We ran r²SCAN+rVV10 on Y6Sb3PSe2 (C2/m) and found that its field gradient Vzz (P) is -0.81 ×10²¹ V/m², its field gradient's asymmetry (P) is 0.14, its field gradient Vzz (Se) is -3.10 ×10²¹ V/m² and its field gradient's asymmetry (Se) is 0.04.

We ran r²SCAN+rVV10 on Na2AgUSe4 (P2/m) and found that its field gradient Vzz (Ag) is 2.01 ×10²¹ V/m² and its field gradient's asymmetry (Ag) is 0.32.